Compound; Case; Theory; d(C–Ga) at the TS (bond formed) [Å]; d(H–N) at the TS (bond formed) [Å]; d(C–H) at the TS (bond cleaved) [Å]; Lower limit of the transition-state imaginary frequency [1/cm]
2×2 Ga adatom structure of clean GaN(000-1); "reaction C3H8(g) → CH(CH3)2* + H* (dissociative adsorption; CH(CH3)2 goes to the Ga adatom and H to the N rest atom) at an adatom and the nearest rest atom (bare Ga and bare N), 1.05 nm² cell"; r²SCAN+rVV10; 2.31; 1.39; 1.43; 1499